Computed values

* the gas-phase ligand exchange TiCl4 + AlH(CH3)2 → TiHCl3 + Al(CH3)2Cl: PBE0-D3(BJ)//ωB97X-D3(BJ) (remark: not checked against measurements) heat of reaction ΔH at 298 K 2.2 kJ mol⁻¹
* hydroxylated monoclinic ZrO2(-111) slab carrying 4.5 bridging OH groups per square nanometer, band of the bend of OH bonded to two Zr (the higher in wavenumber of 2 such; 2 modes per cell) at the reacting site after the step O-H* + HfCl4 → O-HfCl3* + HCl, cell area 1.3 nm²: r2SCAN+rVV10 (remark: not checked against measurements; the product may have lower forms) IIR per cell (E ⊥ surface) 4.2 km/mol
* tetragonal (P42/nmc) HfO2 with Al on 12.5% of the cation sites and compensating vacancies on 3.12% of the O sites, clamped to the polar phase's (001) plane at -2% biaxial strain, in its own lowest orientation, one quasi-random Hf28Al4O62 cell: r2SCAN+rVV10 (remark: not checked against measurements; the tetragonal cell is distorted, and is tetragonal only on average) short lattice constant of the pseudocubic cell 4.874 Å, intermediate pseudocubic lattice constant 5.143 Å, maximum pseudocubic lattice parameter 5.222 Å
* e + SiH3F → H + SiH2F+ + 2e (dissociative ionization, gas phase): r2SCAN-D4//ωB97X-D3(BJ) (remark: not checked against measurements) thermochemical onset at 0 K 12.06 eV
* adsorbed nickel cluster of 3 atoms on clean AlN(10-10), putative global minimum, unreacted with the surface: rev-vdW-DF2 (remark: the same calculation in r2SCAN+rVV10 missed its lab check; the program warned about an electronic state; a cluster changed between flat and heaped in this method; the heaped form may be barely stable, or a saddle) average binding energy per atom of the supported cluster, free-atom reference (positive = bound) 3.67 eV
* amorphous ternary oxide containing indium and zinc in a mole ratio of 1 to 3, Zn atom (bonded to 4 O; 3.62 Å from the defect) at an O vacancy (charge 0; the missing O was bonded to 4 Zn; nearest metals Zn at 1.5 Å, Zn at 1.9 Å, Zn at 2.2 Å, Zn at 2.3 Å and Zn at 3.3 Å): LAK on r2SCAN geometries (remark: such values missed their lab check; a learned potential made the glass; includes a lasting rearrangement of the glass) ⁶⁷Zn quadrupolar coupling constant C_Q -18.1 MHz
* gaseous BN, name: boron mononitride: ωB97M-V//ωB97X-D3(BJ) (remark: not checked against measurements) vertical ionisation energy (VIE) 11.43 eV, vertical EA 2.87 eV, vertical photodetachment energy of the anion 3.00 eV
* isolated neutral Br–Hf atom pair, head-on approach along the lowest potential curve found, at the stated c.m. energy: scalar-relativistic MP2 (remark: not checked against measurements; lacks spin-orbit coupling, which matters here; less sure, as one determinant describes the pair poorly) r_min at 1 eV 1.854 Å
* the reaction SiIN(C(CH3)(NCH(CH3)2))(CH(CH3)2)* → SiN(C(CH3)(NCH(CH3)2))(CH(CH3)2)* + I* on Ni-terminated δ-Ni2Si(100) (axes b < a < c): rev-vdW-DF2 (remark: not checked against measurements; the surface itself rearranges) energy of reaction with all species adsorbed separately -0.72 eV
* decomposition of surface-bound CH into carbon and H adatoms on Mo(321): harmonic transition-state theory on rev-vdW-DF2 (remark: this method missed its lab check on barriers) decadic logarithm of the forward rate coefficient in s⁻¹ at 200 °C 6.0, decadic logarithm of the forward rate coefficient in s⁻¹ at 300 °C 7.2, decadic logarithm of the forward rate coefficient in s⁻¹ at 400 °C 8.1, log10 of the backward rate constant in site⁻¹ s⁻¹ at 300 °C and unit coverages 5.2
* amorphous HfO2 between TaN(001) electrodes, Ta atom (bonded to 6 N at 2.21 to 2.29 Å and 1 Ta at 2.75 Å; 2.2 Å into the electrode from the electrode's outer plane) in a stack: DFT-r2SCAN (remark: one small model of the interface) q_Bader(Ta) in the ground state 1.69 e
* clean (110) facet of W, tetrakis(dimethylamido)hafnium adsorbed on a full inhibitor layer of aniline (bound by aniline → C6H6N* + ½ H2; 2.0 per nm²), 1.48 nm² supercell: transition-state theory on rev-vdW-DF2//r2SCAN+rVV10 (remark: not checked against measurements; its electronic state is in doubt; with estimated vibrations) Arrhenius activation energy of molecular desorption at 250 °C 0.73 eV, log10 of the rate coefficient for molecular desorption in s⁻¹ at 150 °C 10.4, log10 of the rate coefficient for molecular desorption in s⁻¹ at 250 °C 12.0
* vitreous La2Si2O7, reaction Si-O + H2O → Si-OH + H-O of one molecule with one Si-O bond, at a 1.59 Å scissile bond chosen as representative, where the attacked silicon has 4 O ligands and the leaving oxygen binds 1 Si and 2 La at 95° and 119° to the bond: PBE0-D3(BJ) on r2SCAN+rVV10 geometries (remark: a learned potential made the glass) calculated zone-center band gap of the bare supercell before adding the molecule 6.59 eV, calculated band gap Eg of the simulation cell (Γ point, pre-reactive complex) 6.77 eV
* transition state 3 in the aqueous-phase Si–N scission of the SiCN model cluster Si(CH3)(NH2)2-NHSiH3 by H3PO4, 3 further explicit waters, etchant at 1 mol/L, associative path; at this point: 2 H transfers: ωB97M-V/SMD//B3LYP-D4 WBI of the Si–N bond to the leaving group 0.64, charge of the central Si in Knizia's intrinsic atomic orbital scheme 1.68 e, IAO charge q(N) of the leaving atom -1.04 e
* gaseous TaF4(NH2), name: amidotetrafluorotantalum: ωB97X-D3(BJ) Hirshfeld charge on Ta 0.95 e, least positive Hirshfeld charge at a single F center -0.23 e, most positive F net atomic charge by Hirshfeld partitioning -0.22 e, q_Hirshfeld(NH2 ligand) -0.05 e
* β-Si3N4 (P63/m, #176), Re-for-Si substitution (Re_Si), total magnetic moment 1 μB for q = -4 and 2 μB for q = -5, metastable configuration at q = -5: HISS (remark: one charge is never the lowest (negative U); an unsure charge correction; this method missed its lab check) (-4/-5) thermodynamic transition level above the valence band edge 6.34 eV, (-4/-5) thermodynamic transition level below the conduction band edge 0.29 eV
* O vacancy with added H near the interface of SiO2 on the polar faces of 4H-SiC, 0.9 Å from interface 1 on the amorphous SiO2 side, Si-face (0001) 4H-SiC/SiO2 interface: DFT-HSE06 (remark: one site in one model; the passivant doesn't stay bonded at the defect) total spin magnetisation in charge state +3 0.00 μ_B, shortest interatomic distance from the H atom to a bonded neighbour, O, charge state +3 1.006 Å, intrinsic atomic orbital (IAO) partial charge of H in charge state +3 0.41 e
* gas-phase reaction HfCp(OiPr)3 → HfCp(OH)(OiPr)2 + propene: ωB97M(2)//PBE0-D3(BJ) (remark: not checked against measurements) heat of reaction at 298 K (ΔH, negative if exothermic) 74.9 kJ mol⁻¹
* clean Si(001)-(2×1) surface, εxx = εyy = −1.5%, reaction Ge2H6(g) → GeH3* + GeH3* (dissociative adsorption; the two halves go to facing atoms of two dimer rows) at whichever two nearby dimer atoms give the lowest path (bare Si and bare Si), 2.29 nm² surface cell: transition-state theory on r2SCAN+rVV10 (remark: this method missed its lab check on barriers; a state with two lone dangling bonds may have a lower, spin-polarized form) common logarithm of the barrier-crossing frequency per free site, in s⁻¹, from the gas at 1 Torr and 400 °C 1.6, common logarithm of the barrier-crossing frequency per free site, in s⁻¹, from the gas at 1 Torr and 600 °C 1.7, common logarithm of the barrier-crossing frequency per free site, in s⁻¹, from the gas at 1 Torr and 800 °C 1.8, common logarithm of the barrier-crossing frequency per free site, in s⁻¹, from the gas at 1 Torr and 1000 °C 1.9, log₁₀ of the first-order rate constant for reaction from the adsorbed state, in s⁻¹, at 400 °C 7.9, log₁₀ of the first-order rate constant for reaction from the adsorbed state, in s⁻¹, at 600 °C 9.0
* InAl7N8 (Cm, #8), Bi-for-In substitution (Bi_In), ordered alloy: DFT-HSE06 E_ZPL (electron capture, initial charge +2) 2.55 eV, dFC (electron capture, initial charge state +2) 0.80 eV, average phonon energy for electron capture in charge state +2 87 meV, S (Huang–Rhys, lower bound) for e⁻ capture at q = +2 9.2, classical barrier for electron capture by multiphonon emission at a center of charge +2 0.96 eV, photoluminescence peak energy for radiative recombination of a conduction-band electron with the defect in charge state +2 1.75 eV
* B2H6 on the siloxane-terminated α-quartz SiO2(0001) surface, intact molecule, surface coverage 0.70 nm^-2: HSE06-D3//r2SCAN+rVV10 (remark: not checked against measurements) adsorption energy (negative if bound) -0.29 eV
* cation-codoped polar orthorhombic ZrO2 containing Ga (3.12% of cation sites) and Ta (3.12% of cation sites), zero external stress, random alloy modelled by one Zr30GaTaO64 SQS: r2SCAN+rVV10 V/N_cation 33.74 Å³, ⟨δ_polar⟩ of the anions from fluorite sites 0.274 Å
* the reaction SiH2N(CH3)2* → SiHN(CH3)2* + H* on Si-terminated NiSi2(111): optB88-vdW//rev-vdW-DF2 (remark: not checked against measurements) energy of reaction with all species adsorbed separately -0.06 eV
* In-Ga-Zn oxide (amorphous, 2:2:1 metal atomic ratio), O atom (bonded to 1 In and 2 Ga; 2.70 Å from the defect) at interstitial H (charge -1; as H on metal; nearest metals In at 1.8 Å, Ga at 2.7 Å, In at 2.9 Å, Ga at 3.3 Å and Ga at 3.7 Å): DFT-r2SCAN (remark: such values missed their lab check; a learned potential made the glass; usually not the lowest form at this charge; includes a lasting rearrangement of the glass) NQCC C_Q for ¹⁷O 6.03 MHz, quadrupolar asymmetry parameter ηQ 0.14